Simulation summary

At the PBEsol+D3 level, the (11-20) surface of In2AlP3 (space group P3m1) (4.1 Å film) shows an electron affinity (EA) of 3.6 eV. At the GGA-PBEsol level, a neutral As interstitial in Al2PAs (space group R3m) (28-atom cell, from the pure elements) shows an E_f of 3.2 eV. According to rev-vdW-DF2, an ultrathin sheet of GeBiSbTe4 (space group R3m, #160) (1 monolayer) has an electron affinity (EA) of 4.4 eV. According to vdW-DF, the Pb5Se3Te2 (1 0 0) surface (space group C2/m, #12) (19.1 Å slab) has an electron affinity (EA) of 3.8 eV. According to SCAN, the gold arsenide Au2As3 (space group C2/m, #12) (remark: doubtful: it includes the strain energy of another functional's geometry) has a formation energy per atom of -0.1 eV per atom. According to GGA-PBEsol, the v(Ge)⁰ defect (site 1 of 3) in SnSi3CGe3 (space group R3m, #160) (32-atom simulation cell) has a DOS within ~0.4 eV of E_F of 0.182 states/eV per atom. At the GGA-PBEsol level, the Ga(Sn) defect (site 2 of 2) in sodium bismuth tin oxide NaBiSn2O6 (space group R3, #146) (1 of 6 replaced) shows a lattice parameter a of 5.605 angstrom, a cell length c of 14.07 angstrom, an average of the 6 shortest interatomic distances from the doping site of 2.043 angstrom and a per-atom volume change ΔV/V_0 of -1.945 %. According to PET-OMat-S (machine-learned potential), Pb substituting for Ag in hexagonal Ag2O (space group P-3m1) (1 in 18) has a substitution energy E_sub of -1.8 eV.